Calculated properties

[r2SCAN shifted to the HSE06 gap] NpMg2NaO6 (space group R3, rhombohedral): direct-transition absorption onset at α = 1 × 10⁴ cm⁻¹ = 3.14 eV, calculated offset of the absorption onset above the band gap = 0.02 eV, direct-transition absorption onset at α = 10 × 10⁴ cm⁻¹ = 4.16 eV, α_dir(589 nm) = 0.00 per μm, ideal solar cell efficiency for a 0.5 μm thick absorber with direct absorption only = 2.9 %
[r2SCAN+rVV10 shifted to the HSE06 gap] Li2KRbSe2 (space group P4mm, tetragonal): direct-transition absorption onset at α = 1 × 10⁴ cm⁻¹ = 3.53 eV, calculated offset of the absorption onset above the band gap = 0.09 eV, direct-transition absorption onset at α = 10 × 10⁴ cm⁻¹ = 4.29 eV, α_dir(589 nm) = 0.00 per μm, ideal solar cell efficiency for a 0.5 μm thick absorber with direct absorption only = 1.1 %